{"compound": "tantalum diboride", "space_group": "#191", "system": "one extra Al atom, having taken the site of one B, which it pushed off", "method": "r2SCAN meta-GGA", "local magnetic moment on Al [μ_B]": 0, "relaxation volume ΔV_rel [Å³]": 22.2, "d_min(Al-B) [Å]": 1.98}
{"compound": "cobalt", "space_group": "#225", "system": "aluminum as a solute on the (111) face, unreconstructed, with the B step (close-packed, with a triangular microfacet), on the vicinal (332) surface with terraces 11.3 Å wide, one Al per 7.3 Å of step, with Al in place of a step-edge Co atom", "method": "GGA-PBEsol", "local magnetic moment on Al [μ_B]": 0.1}